Within r2SCAN+rVV10, a (010)-oriented CsUZrTe₅ surface (space group Pmma) (a half-occupied layer of Cs termination above 2 Te) is found to have a mean tensile surface stress (τ11 + τ22)/2 of 0.0 N/m.
a (001)-oriented EuAu₂Si₂ surface (space group I4/mmm) (a half-occupied layer of Au termination above Si) was studied in DFT (r2SCAN), where its mean tensile surface stress (τ11 + τ22)/2 equals -0.6 N/m.
Within DFT (r2SCAN), the (001) surface of SrPdIn (space group Pnma) (ending in Sr over Pd) is found to have a mean tensile surface stress (τ11 + τ22)/2 of 0.8 N/m.
Within DFT (r2SCAN), a (010)-oriented Sc₆RuZn₅ surface (space group Cmmm) (Sc₂Zn₂ termination above Sc₂RuZn) is found to have a mean tensile surface stress (τ11 + τ22)/2 of 0.8 N/m.
a (101)-oriented ErCu₂Si₂ surface (space group I4/mmm) (a half-occupied layer of Er termination above Cu) was studied in DFT (r2SCAN), where its mean tensile surface stress (τ11 + τ22)/2 equals 0.6 N/m.
a (210)-oriented MoCoP surface (space group Pnma) (P termination above Mo) was studied in DFT (r2SCAN), where its mean tensile surface stress (τ11 + τ22)/2 equals 2.8 N/m.
a (011̄2)-oriented Nb₂O₃F₃ surface (space group R3̄m) (a half-occupied layer of OF termination above Nb) was studied in DFT (r2SCAN), where its mean tensile surface stress (τ11 + τ22)/2 equals 0.5 N/m.
Within DFT (r2SCAN), a (101̄1)-oriented ZrNbC₂ surface (space group R3̄m) (a half-occupied layer of Zr termination above C) is found to have a mean tensile surface stress (τ11 + τ22)/2 of 0.6 N/m.
a (110)-oriented SmPt₄In surface (space group F4̄3m) (a half-occupied layer of Pt termination above SmPt₂In) was studied in DFT (r2SCAN), where its mean tensile surface stress (τ11 + τ22)/2 equals 1.5 N/m.
Within DFT (r2SCAN), a (103)-oriented ThNi₂Si₂ surface (space group I4/mmm) (Ni termination above Si) is found to have a mean tensile surface stress (τ11 + τ22)/2 of -0.1 N/m.
Within r2SCAN+rVV10, a (100)-oriented NaErCl₄ surface (space group P2/c) (a half-occupied layer of Na termination above Cl) (remark: 4f levels left out) is found to have a mean tensile surface stress (τ11 + τ22)/2 of -0.4 N/m.
The (101) surface of SrIr2Ge2 (space group I4/mmm) (ending in half a plane of Sr over Ir) was studied in DFT (r2SCAN), where its mean tensile surface stress (τ11 + τ22)/2 equals 0.4 N/m.
Within DFT (r2SCAN), the (0001) surface of YNiAl4Ge2 (space group R-3m) (ending in half a plane of Y over Ge) is found to have a mean tensile surface stress (τ11 + τ22)/2 of 0.3 N/m.
a (211)-oriented ScFeB₄ surface (space group Pbam) (ScFeB₄ termination above ScFeB₄) was studied in DFT (r2SCAN), where its mean tensile surface stress (τ11 + τ22)/2 equals 2.4 N/m.
a (111)-oriented austenitic Ni₂MnGa surface (a half-occupied layer of Mn termination above Ni) was studied in DFT (r2SCAN), where its mean tensile surface stress (τ11 + τ22)/2 equals 1.6 N/m.
Within DFT (r2SCAN), a (130)-oriented BiSc₆S₄ surface (space group Cmcm) (a half-occupied layer of Bi termination above Sc) is found to have a mean tensile surface stress (τ11 + τ22)/2 of 1.7 N/m.
Within DFT (r2SCAN), a (110)-oriented VPd₃ surface (space group Pm3̄m) (a half-occupied layer of VPd termination above 2 Pd) is found to have a mean tensile surface stress (τ11 + τ22)/2 of 2.1 N/m.
a (0001)-oriented LiRh surface (space group P6̄m2) (a half-occupied layer of Li termination above Rh) was studied in DFT (r2SCAN), where its mean tensile surface stress (τ11 + τ22)/2 equals 1.9 N/m.
a (101)-oriented BaPdAuIn₂ surface (space group P4/nmm) (Ba termination above PdIn) was studied in DFT (r2SCAN), where its mean tensile surface stress (τ11 + τ22)/2 equals 0.6 N/m.
a (112̄0)-oriented rhombohedral germanium telluride surface (GeTe termination above GeTe) was studied in r2SCAN+rVV10, where its mean tensile surface stress (τ11 + τ22)/2 equals 0.7 N/m.
Within DFT (r2SCAN), a (110)-oriented Ba₂Ti₃O₈ surface (space group C2/m) (O termination above O and BaTi) is found to have a mean tensile surface stress (τ11 + τ22)/2 of 1.1 N/m.
Within DFT (r2SCAN), a (101̄0)-oriented La₃BeInS₇ surface (space group P6₃) (a half-occupied layer of In termination above S) is found to have a mean tensile surface stress (τ11 + τ22)/2 of 0.5 N/m.
a (101)-oriented Ti₄AlBi₂ surface (space group I4/mcm) (Ti termination above Bi) was studied in DFT (r2SCAN), where its mean tensile surface stress (τ11 + τ22)/2 equals 0.4 N/m.
The (110) surface of Pb2MgTeO6 (space group Fm-3m) (ending in 2 O over Pb2MgTeO2) was studied in DFT (r2SCAN), where its mean tensile surface stress (τ11 + τ22)/2 equals 0.9 N/m.